First-principles data

Formula, Space group, System, Method, Remark, Result
quartz (silicon dioxide), "P3221, trigonal", "Al-Al pair (Al(Si)–Al(Si)), charge -1, spin 1/2, about C1 symmetry, nucleus: O with 1 Si at 1.58 Å and 1 Al at 1.70 Å, 2.73 Å from the atom with the most spin", r2SCAN on HSE06 geometries, in a test radical the isotropic part was over 25% off the all-electron value, a_iso(¹⁷O) -6.36 MHz; ¹⁷O dipolar hyperfine coupling T (A∥ = a_iso + 2T) -12.0 MHz
corundum (aluminium oxide), -, "H at an interstitial site (H(i)), charge 0, spin 1/2, about S6 symmetry, nucleus: O with 4 Al at 1.86 to 1.97 Å, 4.64 Å from the atom with the most spin, mean of 6 alike", HSE, this charge is never the stable one, a_iso(¹⁷O) -1.49 MHz; ¹⁷O dipolar hyperfine coupling T (A∥ = a_iso + 2T) -0.30 MHz; quadrupolar coupling constant χ of oxygen-17 2.34 MHz; η 0.51; integrated spin magnetization in the atom's Voronoi volume 0.002 electrons; p-orbital spin population in the atom's PAW sphere 0.001 electrons
beta-gallia, "C2/m, monoclinic", "H-Mg pair (H(i)–Mg(Ga)), charge +1, spin 1/2, on the Ga site with 6 O at a mean 2.00 Å, about C1 symmetry, nucleus: O with 2 Ga at 1.82 Å and 1 Mg at 1.97 Å, 2.83 Å from the atom with the most spin", DD-PBE0 on HSE06 geometries, -, a_iso(¹⁷O) -6.21 MHz; ¹⁷O dipolar hyperfine coupling T (A∥ = a_iso + 2T) -5.27 MHz; quadrupolar coupling constant χ of oxygen-17 5.62 MHz; integrated spin magnetization in the atom's Voronoi volume 0.028 electrons
baddeleyite (zirconium oxide), -, "O-O pair (O(i)–O(i)), charge +1, spin 1/2, about C1 symmetry, nucleus: O with 1 O at 1.36 Å and 3 Zr at 2.20 to 2.39 Å, 1.36 Å from the atom with the most spin", DD-PBE0 on HSE06 geometries, -, a_iso(¹⁷O) -17.3 MHz; ¹⁷O dipolar hyperfine coupling T (A∥ = a_iso + 2T) -32.3 MHz; quadrupolar coupling constant χ of oxygen-17 -15.4 MHz; integrated spin magnetization in the atom's Voronoi volume 0.163 electrons
diamond cubic Si, Fd-3m, "interstitial F next to interstitial O, charge 0, spin 1/2, about Cs symmetry, nucleus: O with 2 Si at 1.61 to 1.65 Å, part of the defect, 3.42 Å from the atom with the most spin", PBEsol on HSE06 geometries, this charge is never the stable one, a_iso(¹⁷O) -1.86 MHz; ¹⁷O dipolar hyperfine coupling T (A∥ = a_iso + 2T) -0.36 MHz; quadrupolar coupling constant χ of oxygen-17 -4.00 MHz; integrated spin magnetization in the atom's Voronoi volume 0.005 electrons
monoclinic HfO2, P21/c, "Mn on Hf's site, charge -1, spin 2, about C1 symmetry, nucleus: O with 1 Mn at 1.93 Å and 2 Hf at 2.04 to 2.05 Å, 1.93 Å from the atom with the most spin", r2SCAN on HSE06 geometries, in a test radical the isotropic part was over 25% off the all-electron value, a_iso(¹⁷O) -1.60 MHz; ¹⁷O dipolar hyperfine coupling T (A∥ = a_iso + 2T) 1.88 MHz
InGaZnO4, P2/m, "Sn on Ga's site next to a vacancy of Zn, Ga and Zn ordered in rows, charge 0, spin 1/2, about C1 symmetry, nucleus: O with 1 Zn at 2.01 Å and 3 In at 2.14 to 2.18 Å, 2.72 Å from the atom with the most spin", HSE, this charge is never the stable one, a_iso(¹⁷O) -4.27 MHz; ¹⁷O dipolar hyperfine coupling T (A∥ = a_iso + 2T) -11.2 MHz; integrated spin magnetization in the atom's Voronoi volume 0.061 electrons; net s-electron spin within the atom's projector augmented-wave sphere 0.001 electrons; p-orbital spin population in the atom's PAW sphere 0.057 electrons
wurtzite ZnO, P63mc, "Mn on Zn's site, charge +1, spin 2, about Cs symmetry, nucleus: O with 1 Mn at 1.94 Å and 3 Zn at 2.00 to 2.02 Å, 1.94 Å from the atom with the most spin", HSE, -, a_iso(¹⁷O) -9.98 MHz; ¹⁷O dipolar hyperfine coupling T (A∥ = a_iso + 2T) 1.87 MHz; quadrupolar coupling constant χ of oxygen-17 -1.18 MHz; η 0.35; integrated spin magnetization in the atom's Voronoi volume 0.075 electrons; net s-electron spin within the atom's projector augmented-wave sphere 0.004 electrons